Ba2SnAs2 (Cmc21) | MACE-MPA-0 (machine-learned potential) | GH: 15.83 GPa | polycrystalline Young's modulus (Hill): 40.89 GPa | Poisson's ratio (Voigt–Reuss–Hill average): 0.291 | polycrystalline P-wave velocity: 3.177 km s⁻¹ | transverse wave speed cT in a polycrystalline solid: 1.723 km s⁻¹ | Debye temperature from elastic constants: 177.0 K